PET-OMAD-S (machine-learned potential) run on fluorite-type magnesium fluoride, -2% uniaxial strain along [110] finished: energy relative to the unstrained cell = 0.512 meV/atom, uniaxial stress, positive in tension = -0.877 GPa
PET-OMat-S (machine-learned potential) run on GaAlO3 (Cm, monoclinic) finished: volume = 10 Å³ per atom